DFT results

We ran r2SCAN on orthorhombic NdCoC₂ in Amm2 (remark: 4f moments left out) and found that its net spin moment is 0.0 μB/atom.